Computed values

| crystal | space group | system | theory | remark | strain component in the direction normal to (001) [%] |
|---|---|---|---|---|---|
| W3Si2 | P4/mbm, no. 127 | ε_biax = -2% in the (001) plane | r²SCAN | - | 2.609 |
| ordered Zr0.5Ti0.5Pd | P4/mmm, no. 123 | ε_biax = -0.5% in the (001) plane | r²SCAN | - | 0.530 |
| LaSF | P4/nmm | +1% biaxial strain in the (001) plane | GGA-PBEsol | - | -1.048 |
| CdCuAgSiTe4 | I-4, no. 82 | ε_biax = +1.6% in the (001) plane | HSE | - | -2.182 |
| Ga2Se2Te | I41md, no. 109 | ε_biax = +1.5% in the (001) plane | HSE | - | -0.791 |
| Pt2RhFe5 | I4/mmm, no. 139 | ε_biax = +1% in the (001) plane | GGA-PBEsol | - | -1.193 |
| Al4Ga3Ba2Ge | P-4m2, no. 115 | ε_biax = +1.5% in the (001) plane | r²SCAN | - | -0.948 |
| Ru4CoPtAl6 | P4/mmm | +0.5% biaxial strain in the (001) plane | r²SCAN | - | -0.396 |
| SmB5C | P4mm, no. 99 | ε_biax = +1% in the (001) plane | GGA-PBEsol | - | -0.141 |
| Al4CuCo2Ru | I4/mmm, no. 139 | ε_biax = -0.75% in the (001) plane | r²SCAN | - | 0.883 |
| Cr3Ti2Sc | P4/mmm, no. 123 | ε_biax = +2.4% in the (001) plane | GGA-PBEsol | doubtful | -1.697 |
| IrCaNaH6 | P4/nmm, no. 129 | ε_biax = +1.6% in the (001) plane | HSE | - | -0.738 |